| compound | symmetry | functional | remark | result |
|---|---|---|---|---|
| MgAg14Sn | P4/mmm | r²SCAN | - | Bader volume averaged over Mg sites 6.4 Å³; Bader volume averaged over Ag sites 18.4 Å³; Bader volume averaged over Sn sites 19.7 Å³ |
| hexagonal Pr₅Ru₁₉P₁₂ | P-62m | r²SCAN | metallic, and in good metals electrons carry most of the heat | B/G ratio 2.22; longitudinal elastic wave velocity (vl) 6.13 km/s; transverse sound velocity 3.25 km/s; mean sound speed 3.64 km/s; ΘD 436 K; minimal lattice thermal conductivity (k_min) 1.1 W/(m·K) |